Simulation summary

Compound & Symmetry & Case & Theory & Remark & Result \\
\hline
an N dangling bond (backed by three Ga) near the interface of Si3N4 on the polar faces of Al0.25Ga0.75N & - & 0.9 Å into the Al0.25Ga0.75N from interface 2, the N face, (000-1), of Al0.25Ga0.75N against Si3N4, total charge 0, reaction: N-H + H′2 → N-H′ + HH′ & r²SCAN & one path at one site in one model; an end point may not be fully relaxed; the path dips below its end; not checked against measurements & total-energy change from initial to final state 0.00 eV \\
gaseous RhMe(CO)2 & - & name: dicarbonyl(methyl)rhodium & ωB97X-D3(BJ) & - & ZPVE 1.406 eV \\
adsorbed MoCl$_{5}$ on the hydroxylated ($\bar{1}$11) surface of monoclinic HfO$_{2}$, with 2.3 terminal and 2.3 bridging OH groups per nm² & - & coverage 0.76 per nm², intact & r2SCAN+rVV10 & partly dissociated, with a bond stretched by over 18%; a bond of the surface opens & Bader net charge on the adsorbed molecule or its fragments -0.56 e; vacuum level shift ΔE$_{vac}$ due to adsorption 0.92 eV; size of the Hirshfeld-partitioned spin moment on the adsorbed species 1.04 μB \\
the gas-phase dissociative electron attachment e⁻ + In(acac)3 → In(acac)2 + acac⁻ & - & acac: acetylacetonato & r2SCAN-D4//ωB97X-D3(BJ) & not checked against measurements & 0 K thermochemical threshold energy 1.06 eV \\
gas-phase reaction SiMe3(CH2tBu) → SiMe3 + CH2tBu & - & - & a collision-limit estimate on ωB97M(2)//PBE0-D3(BJ) & not checked against measurements & log10 of the upper-bound first-order rate constant (s⁻¹) in the high-pressure limit at 200 °C -21.0; log10 of the upper-bound first-order rate constant (s⁻¹) in the high-pressure limit at 300 °C -13.8; log10 of the upper-bound first-order rate constant (s⁻¹) in the high-pressure limit at 400 °C -8.7 \\
C$_{6}$H$_{6}$_ad + O_ad → cyclo[CCHCHCHCHCH]_ad + OH_ad on Mo(111) & - & - & optB88-vdW//rev-vdW-DF2 & the same calculation in rev-vdW-DF2 missed its lab check & activation barrier from reactants adsorbed at infinite separation 1.25 eV \\
WC & P-6m2 & Si migration by the vacancy mechanism, on C's site, paired with a vacancy of C & r²SCAN & - & silicon Bader net charge in the minimum-energy state 0.20 e; local magnetic moment on Si in the most stable configuration 0.0 μB; relaxation volume in the lowest-energy state 9.0 Å³; shortest Si-W distance in the lowest-energy state 2.31 Å; shortest Si-C distance in the lowest-energy state 2.85 Å \\
wurtzite cadmium sulfide & - & nitrogen interstitial (N$_{i}$) & HSE06 & a lower state may be missing; this method missed its lab check & (1+/0) charge transition level above the VBM 1.36 eV; donor ionization energy (1+/0) 0.87 eV; acceptor ionization energy (0/1-) 2.11 eV; (0/1-) charge transition level below the CBM 0.12 eV \\
breaking of the Si-C bond in a cluster model of SiC or SiCO, Si(OH)$_{3}$-CH$_{2}$SiH$_{3}$, through acid hydrolysis with H$_{3}$O⁺ in water & - & 6 further explicit waters, etchant at 1 mol/L, direct path with no adduct & PBE0-D3(BJ)/SMD//B3LYP-D4 & this method missed its lab check; probably too high, as the hydronium must stay beside the bond & reactant-complex free energy at 25 °C, referenced to the free reactants 14.7 kJ/mol; Gibbs free energy of the first transition state (H transfer) relative to the separated reactants at 25 °C 148.1 kJ/mol; free energy of the intermediate before bond cleavage with respect to the isolated reactants at 25 °C 139.3 kJ/mol; Gibbs energy of the second transition state relative to the separated reactants (Si-O forms and Si-C breaks, 25 °C) 147.0 kJ/mol; Gibbs energy ΔG of the post-reactive complex relative to the reactants at infinite separation (25 °C) -45.3 kJ/mol \\
atomic O adsorbed on W(110), with half a layer of O in threefold hollows (2×1) & - & coverage 0.88 per nm² & r2SCAN+rVV10 & not checked against measurements; a bond of the surface opens & electronic adsorption energy ΔE$_{ads}$, exothermic negative -6.87 eV; binding energy relative to ½ O$_{2}$ (negative = more stable than ½ O$_{2}$) -4.04 eV \\
the gas-phase ligand exchange IrF6 + SiH2I2 → IrF5I + SiH2FI & - & - & ωB97M-V//ωB97X-D3(BJ) & not checked against measurements; one step's saddle wasn't found in DFT; strong spin-orbit coupling is left out & transition-state enthalpy at 298 K (relative to the separated reactants, quartet path, step 2 of 2) -76.8 kJ/mol \\
gas-phase reaction WF6 + cyclo[OSiH2OSiH2OSiH2OSiH2] → W(OSiH2OSiH2OSiH2OSiH2F)F5 & - & second reactant: a molecular model of a siloxane ring of four Si; surface modeled: silica & ωB97X-D3(BJ) & - & ΔS$_{r}$(T = 298 K, P = 1 bar) -142.4 J/(mol K); ΔZPE of reaction 2.6 kJ/mol \\
antipolar orthorhombic (Pbca) Hf0.5Zr0.5O2 with Ti on 6.25% of the cation sites & - & clamped to the polar phase's (111) plane at +3% biaxial strain, in its own lowest orientation, one quasi-random Hf15Zr15Ti2O64 cell & r2SCAN+rVV10 & not checked against measurements & shortest lattice parameter of the pseudocubic cell 5.067 Å; second-longest pseudocubic lattice parameter 5.110 Å; largest pseudocubic lattice parameter 5.294 Å \\
vanadium aluminum carbide MAX phase & - & r2SCAN structure & PBEsol + Boltzmann transport with a constant mean free path & the same calculation in r2SCAN missed its lab check; so anisotropic that a polycrystal's value can lie far from the mean & apparent charge-carrier density from the modulus of the mean Hall constant at 295 K 35.5 ×10²² cm⁻³; ratio of Hall mobility to mean free path (in nm) at 295 K 0.147 cm2/V·s \\
polar orthorhombic (Pca21) HfO$_{2}$ with Mg on 3.12% of the cation sites and compensating vacancies on 1.56% of the O sites & - & (001) film at -1% biaxial strain, one quasi-random Hf31MgO63 cell, lowest unconstrained path found for polarization reversal in 32 formula units & r²SCAN & not checked against measurements; the path passes a structure below both polar states & ferroelectric switching barrier 32.0 meV per formula unit \\
the Al adatom on Al-terminated D023 Al3Zr(001) & - & ideal cut, lowest-energy termination & r²SCAN & this method missed its lab check on pure metals' adatoms; this ideal face wouldn't be stable in equilibrium & diffusion barrier E$_{m}$ 0.49 eV; migration barrier counted from the lowest metastable state on its path 0.23 eV \\
Si$_{2}$Cl$_{6}$ adsorbed on H-terminated Si(110), with one H on each top Si atom & - & coverage 0.80 per nm², intact & r2SCAN+rVV10 & - & Bader net charge on the adsorbed molecule or its fragments -0.02 e; vacuum level shift ΔE$_{vac}$ due to adsorption -0.02 eV \\
ScF$_{3}$(100) at its fivefold site & - & reaction Sc* + TMEDA(g) → Sc(TMEDA)* (TMEDA = tetramethylethylenediamine) at a top Sc atom (originally bonded to 5 F), 1.62 nm² cell & r2SCAN+rVV10 & not checked against measurements & reaction energy of the ligand uptake step -2.25 eV \\
amorphous oxide of Ga and Zn in the atomic ratio 1:1 & - & O atom (bonded to 2 Ga and 1 Zn; to 1 Ga and 2 Zn without the defect; 2.02 Å from the defect) at an O vacancy holding one H (charge +1; as H on metal; the missing O was bonded to 2 Ga and 1 Zn; nearest metals Zn at 1.9 Å, Ga at 2.1 Å, Ga at 2.2 Å, Ga at 3.2 Å and Zn at 3.2 Å) & LAK on r2SCAN geometries & such values missed their lab check; a learned potential made the glass; the sign means little, as η is near 1 & ¹⁷O NMR quadrupolar coupling parameter C_Q 3.42 MHz \\
D024 Ni$_{3}$Ti & - & r2SCAN structure & LAK + Boltzmann transport with a constant mean free path & the same calculation in r2SCAN missed its lab check & apparent charge-carrier density from the modulus of the mean Hall constant at 295 K 0.978 ×10²² cm⁻³; ratio of Hall mobility to mean free path (in nm) at 295 K 1.12 cm2/V·s \\
second transition state in the aqueous cleavage of the Si-O bond of Si(OH)2-O in the ring Si(OH)2O(Si(OH)2O) (a cluster model of strained SiO2) by H3PO4 & - & 3 further explicit waters, etchant at 1 mol/L, associative path; at this point: H transfer & B3LYP-D4/C-PCM & - & Si-O bond distance (bond to the leaving group) 1.869 Å; magnitude of the unstable-mode frequency 454 1/cm \\
clean Ru(0001) & - & Al atom (in CH3AlCl; bonded to C and Cl, and to 3 Ru of the surface) of reacted AlMeCl2 (split into CH3AlCl (on Ru) and Cl (on Ru)), coverage 0.99 per nm² & r2SCAN+rVV10 & other products may be lower & length of the Al–C bond 1.95 Å; length of the Al–Cl bond 2.31 Å; shortest Al(adsorbate)–Ru(surface) bond length 2.54 Å; longest adsorbate–surface Al–Ru bond 2.88 Å; perpendicular height above the outermost heavy atom of the adsorbate-free substrate 2.1 Å \\
N on O's site in amorphous In-Ga-Zn oxide (In:Ga:Zn = 1:4:1) & - & at an O site originally bonded to Ga at 1.88 Å, Ga at 1.89 Å, Ga at 2.00 Å, Fermi level at the conduction band minimum, against ½N2 and ½O2 & HSE06 (relaxed in HSE06) & a learned potential made the glass; not checked against measurements, and a related check on crystals missed; one site in one model; may include the glass's own relaxation & ΔE$_{f}$ (charge 0) 4.98 eV; ΔE$_{f}$ (charge -1) 3.33 eV \\
reaction cyclo[CH(SiCl2)CHCHCHCH]* → cyclo[CH(SiCl)CHCHCHCH]* + Cl* on Ni/Si-terminated NiSi(010) (axes b < a < c) & - & - & RPBE//rev-vdW-DF2 & not checked against measurements & reaction energy with each species adsorbed separately -0.31 eV \\